First-principles data

## Cs2Mn(SO4)2·6H2O (space group P21/c)
r²SCAN+U results
vibrational free energy (50 K): 169 meV/atom
vibrational free energy (100 K): 166 meV/atom
vibrational free energy (200 K): 156 meV/atom
vibrational free energy (298 K): 141 meV/atom
vibrational free energy (600 K): 68 meV/atom
vibrational free energy (1000 K): -72 meV/atom

## HfMgO4Zn (space group Imma, no. 74)
r2SCAN results
vibrational free energy (50 K): 65 meV/atom
vibrational free energy (100 K): 64 meV/atom
vibrational free energy (200 K): 56 meV/atom
vibrational free energy (298 K): 40 meV/atom
vibrational free energy (600 K): -45 meV/atom
vibrational free energy (1000 K): -213 meV/atom

## Li7NbO6 (space group R3, no. 146)
r2SCAN results
vibrational free energy (50 K): 77 meV/atom
vibrational free energy (100 K): 77 meV/atom
vibrational free energy (200 K): 71 meV/atom
vibrational free energy (298 K): 60 meV/atom
vibrational free energy (600 K): -9 meV/atom
vibrational free energy (1000 K): -154 meV/atom

## CuGaS2 (space group Pmn2_1, no. 31)
r2SCAN results
vibrational free energy (50 K): 38 meV/atom
vibrational free energy (100 K): 35 meV/atom
vibrational free energy (200 K): 18 meV/atom
vibrational free energy (298 K): -9 meV/atom
vibrational free energy (600 K): -133 meV/atom
vibrational free energy (1000 K): -355 meV/atom

## AgCuF6 (space group P312, no. 149)
r2SCAN results
vibrational free energy (50 K): 53 meV/atom
vibrational free energy (100 K): 51 meV/atom
vibrational free energy (200 K): 40 meV/atom
vibrational free energy (298 K): 21 meV/atom
vibrational free energy (600 K): -78 meV/atom
vibrational free energy (1000 K): -265 meV/atom

## Ni2SnZr2 (space group P4_2/mnm, no. 136)
r2SCAN results
vibrational free energy (50 K): 28 meV/atom
vibrational free energy (100 K): 25 meV/atom
vibrational free energy (200 K): 6 meV/atom
vibrational free energy (298 K): -25 meV/atom
vibrational free energy (600 K): -161 meV/atom
vibrational free energy (1000 K): -402 meV/atom

## HfLaO6Sb (space group P-31c, no. 163)
r2SCAN results
vibrational free energy (50 K): 64 meV/atom
vibrational free energy (100 K): 62 meV/atom
vibrational free energy (200 K): 52 meV/atom
vibrational free energy (298 K): 34 meV/atom
vibrational free energy (600 K): -58 meV/atom
vibrational free energy (1000 K): -234 meV/atom

## NaNd2RuO6 (space group P21/c)
r2SCAN results
vibrational free energy (50 K): 60 meV/atom
vibrational free energy (100 K): 58 meV/atom
vibrational free energy (200 K): 48 meV/atom
vibrational free energy (298 K): 30 meV/atom
vibrational free energy (600 K): -63 meV/atom
vibrational free energy (1000 K): -242 meV/atom